First-principles data

Calculations on cubic TaTi<sub>3</sub>O [Pm-3m] with PBEsol (remark: without LO-TO splitting) yield a highest-frequency Γ mode without LO–TO splitting of 561 cm-1.
Calculations on orthorhombic Ge<sub>7</sub>C [Amm2] with HSE06 (remark: without LO-TO splitting) yield a highest-frequency Γ mode without LO–TO splitting of 553 cm-1.
With r2SCAN, we obtain for monoclinic ScYO<sub>4</sub> [Cm] (P = 3 GPa) (remark: without LO-TO splitting) a highest-frequency Γ mode without LO–TO splitting of 933 cm-1.
With r2SCAN, we obtain for V2Co3Ni [Cmmm] (remark: without LO-TO splitting) a highest-frequency Γ mode without LO–TO splitting of 312 cm-1.
Calculations on monoclinic ordered Ga<sub>0.25</sub>Al<sub>0.75</sub>P<sub>0.75</sub>Sb<sub>0.25</sub> [Cm] (-2% axial strain in the [010] direction) with PET-OMat-S (machine-learned potential) (remark: without LO-TO splitting) yield a highest-frequency Γ mode without LO–TO splitting of 412 cm-1.
Calculations on orthorhombic CsPbBr3 [Pnma] with r2SCAN (remark: without LO-TO splitting) yield a highest-frequency Γ mode without LO–TO splitting of 148 cm-1.
With PET-OMat-S (machine-learned potential), we obtain for tetragonal Zn<sub>2</sub>Ni<sub>3</sub>W [P4/mmm] (remark: without LO-TO splitting) a highest-frequency Γ mode without LO–TO splitting of 247 cm-1.
Calculations on hexagonal AlTa<sub>2</sub> [P6<sub>3</sub>/mmc] with vdW-DF3-opt2 (remark: without LO-TO splitting) yield a highest-frequency Γ mode without LO–TO splitting of 354 cm-1.
With vdW-DF-cx, we obtain for tetragonal Bi<sub>2</sub>Ca<sub>2</sub>Sr<sub>3</sub>O<sub>2</sub> [P-4m2] (remark: without LO-TO splitting) a highest-frequency Γ mode without LO–TO splitting of 396 cm-1.
Calculations on monoclinic Al<sub>6</sub>Pt [C2/m] with EAM (force field) (remark: without LO-TO splitting) yield a highest-frequency Γ mode without LO–TO splitting of 314 cm-1.
Calculations on orthorhombic YGeNO<sub>2</sub> [Imma] with r2SCAN (remark: without LO-TO splitting) yield a highest-frequency Γ mode without LO–TO splitting of 794 cm-1.
With PBEsol, we obtain for Mg2CdSc6Hg3 [Cmmm] (remark: without LO-TO splitting) a highest-frequency Γ mode without LO–TO splitting of 281 cm-1.
Calculations on tetragonal ordered BaZr<sub>0.5</sub>Ti<sub>0.5</sub>N<sub>2</sub> [P4mm] (ε<sub>biax</sub> = -1.2% in the (001) plane) with MACE-MPA-0 (machine-learned potential) (remark: without LO-TO splitting) yield a highest-frequency Γ mode without LO–TO splitting of 710 cm-1.
With PBEsol, we obtain for TlGeP [P3m1] (on the lattice of AlGeP) (remark: without LO-TO splitting) a highest-frequency Γ mode without LO–TO splitting of 440 cm-1.
With MACE-MPA-0 (machine-learned potential), we obtain for orthorhombic BiGaO<sub>4</sub> [Cmmm] (+4.5% shear, axes [100] and [001]) (remark: without LO-TO splitting) a highest-frequency Γ mode without LO–TO splitting of 603 cm-1.
Calculations on tetragonal BaRbSb [P4/nmm] with r2SCAN (remark: without LO-TO splitting) yield a highest-frequency Γ mode without LO–TO splitting of 103 cm-1.
Calculations on hexagonal Pd<sub>5</sub>Ni [P-62m] with r2SCAN (remark: without LO-TO splitting) yield a highest-frequency Γ mode without LO–TO splitting of 216 cm-1.
Calculations on tetragonal ZnY<sub>2</sub> [I4/mcm] with PBEsol (remark: without LO-TO splitting) yield a highest-frequency Γ mode without LO–TO splitting of 158 cm-1.
With HSE06+D3(BJ), we obtain for hexagonal ordered W<sub>0.25</sub>Mo<sub>0.75</sub>S<sub>2</sub> [P-6m2] (+2.25% shear, axes [1-100] and [0001]) (remark: without LO-TO splitting) a highest-frequency Γ mode without LO–TO splitting of 506 cm-1.
Calculations on tetragonal ordered In<sub>0.6</sub>Al<sub>0.4</sub>N [I-4m2] with r2SCAN (remark: without LO-TO splitting) yield a highest-frequency Γ mode without LO–TO splitting of 709 cm-1.
Calculations on SrRuTeO6 [P312] (-2.4% uniaxial strain along [0001]) with HSE06 (remark: without LO-TO splitting) yield a highest-frequency Γ mode without LO–TO splitting of 701 cm-1.
With HSE06, we obtain for Sr3Ga2SnSi [Imm2] (remark: without LO-TO splitting) a highest-frequency Γ mode without LO–TO splitting of 274 cm-1.
Calculations on rhombohedral Ge<sub>9</sub>C [R3m] with PET-OMAD-S (machine-learned potential) (remark: without LO-TO splitting) yield a highest-frequency Γ mode without LO–TO splitting of 609 cm-1.
With LDA, we obtain for trigonal ordered Ga<sub>0.75</sub>Al<sub>0.25</sub>As<sub>0.25</sub>Sb<sub>0.75</sub> [P3m1] (remark: without LO-TO splitting) a highest-frequency Γ mode without LO–TO splitting of 333 cm-1.
With SevenNet-0+D3(BJ) (machine-learned potential), we obtain for monoclinic Al<sub>2</sub>ZnSrO<sub>5</sub> [C2] (remark: without LO-TO splitting) a highest-frequency Γ mode without LO–TO splitting of 884 cm-1.
With PBEsol, we obtain for tetragonal Mn<sub>3</sub>VNb<sub>2</sub> [P4/mmm] (ε<sub>biax</sub> = +3% in the (110) plane) (remark: without LO-TO splitting) a highest-frequency Γ mode without LO–TO splitting of 316 cm-1.
Calculations on tetragonal RuMoNb<sub>2</sub> [P4/mmm] with PBEsol (remark: without LO-TO splitting) yield a highest-frequency Γ mode without LO–TO splitting of 254 cm-1.
With HSE06, we obtain for triclinic MoLuO<sub>4</sub>Br [P-1] (remark: without LO-TO splitting) a highest-frequency Γ mode without LO–TO splitting of 990 cm-1.
Calculations on orthorhombic Ga<sub>3</sub>BP<sub>3</sub>Sb [Amm2] (lattice fixed to that of Al<sub>3</sub>BP<sub>3</sub>Sb) with r2SCAN (remark: without LO-TO splitting) yield a highest-frequency Γ mode without LO–TO splitting of 591 cm-1.
Calculations on trigonal Zn<sub>2</sub>HgCd<sub>3</sub>Se<sub>6</sub> [P3m1] with PET-OMat-S (machine-learned potential) (remark: without LO-TO splitting) yield a highest-frequency Γ mode without LO–TO splitting of 211 cm-1.
Calculations on monoclinic TiSn<sub>2</sub>Se<sub>6</sub> [C2/m] with r²SCAN+rVV10 (remark: without LO-TO splitting) yield a highest-frequency Γ mode without LO–TO splitting of 270 cm-1.
With PBEsol, we obtain for Zn3CdO2S2 [C2] (+3% biaxial strain in the (001) plane, other dimensions held) (remark: without LO-TO splitting) a highest-frequency Γ mode without LO–TO splitting of 414 cm-1.